Crystal & Space group & System & Method & Remark & Substitution energy E_sub [eV] \\
\hline
trigonal CuRb5Se3 & #157 & tellurium at the selenium position, 1 in 9 & PBE+D3(BJ) & doubtful: it includes the strain energy of another functional's geometry & 0.4 \\
Ni4AlAs3 & P-6m2 & Hg substituting for Al, 1 in 4 & SevenNet-0 (machine-learned potential) & - & 1.4 \\
IrPtSi2 & P21/m & In substituting for Ir, 1 in 8 & DFT (PBEsol) & - & 3.6 \\
rhombohedral Al2GaInO6 & #146 & germanium at the aluminum position (site 2 of 2), 1 in 8 & DFT (PBE) & - & 5.2 \\
orthorhombic WTi & #65 & manganese at the titanium position, 1 in 16 & DFT (PBEsol) & - & -0.3 \\
orthorhombic ZnCdSeS & #25 & arsenic at the sulfur position, 1 in 8 & DFT (PBE) & - & 2.2 \\
hexagonal WTaS4 & #187 & vanadium at the tantalum position, 1 in 4 & DFT (PBE) & doubtful: it includes the strain energy of another functional's geometry & 0.4 \\
monoclinic IrTi3Si4 & #6 & germanium at the silicon position (site 1 of 4), 1 in 16 & DFT (r2SCAN) & doubtful: it includes the strain energy of another functional's geometry & 0.5 \\
rock-salt TiC & - & tantalum at the titanium position, 1 in 16 & DFT (r2SCAN) & - & 0.0 \\
trigonal In3Ni2 & #164 & tin at the indium position (6-fold site), 1 in 18 & DFT (PBE) & - & -0.1 \\
trigonal B2NP & #156 & germanium at the phosphorus position, 1 in 9 & DFT (PBEsol) & - & 2.2 \\
triclinic GeSi2 & #1 & tin at the silicon position (site 2 of 8), 1 in 16 & DFT (PBE) & - & 0.5 \\
Na2SiO3 & Cmc21 & N substituting for O (4-fold site), 1 in 18 & SevenNet-0 (machine-learned potential) & - & 5.0 \\
tetragonal Bi2Se & #141 & phosphorus at the selenium position, 1 in 8 & PET-MAD-S 1.6 (machine-learned potential) & - & 1.1 \\
trigonal SnSi4C5 & #156 & bismuth at the tin position, 1 in 4 & DFT-LDA & doubtful & 3.5 \\
cubic Na3AsSe3 & #198 & iodine at the selenium position, 1 in 12 & SevenNet-l3i5 (machine-learned potential) & - & -0.1 \\
orthorhombic TiVSi2 & #65 & hafnium at the vanadium position, 1 in 8 & optB88-vdW & doubtful: it includes the strain energy of another functional's geometry & -0.2 \\
rhombohedral In2CS & #160 & gallium at the indium position (4-fold site), 1 in 26 & DFT (r2SCAN) & - & -0.4 \\
CsBr & I4/mmm & S substituting for Br, under -1.5% of biaxial strain in the (001) plane, 1 in 16 & DFT (PBE) & - & 3.1 \\
monoclinic NiCo2IrSi4 & #6 & copper at the cobalt position (site 1 of 2), 1 in 8 & DFT-LDA & doubtful: it includes the strain energy of another functional's geometry & 1.3 \\
monoclinic AlSc5N6 & #12 & titanium at the scandium position (site 1 of 3), 1 in 10 & DFT (r2SCAN) & - & 0.3 \\
trigonal MoSi3C4 & #156 & boron at the carbon position (site 4 of 4), 1 in 16 & MACE-MPA-0 (machine-learned potential) & - & 2.0 \\
trigonal Mo2W2S5Se3 & #156 & antimony at the sulfur position (site 4 of 5), 1 in 15 & PBE+D3(BJ) & - & 2.7 \\
tetragonal PtLi2H4 & #139 & indium at the platinum position, 1 in 4 & DFT (PBE) & doubtful: it includes the strain energy of another functional's geometry & 3.1 \\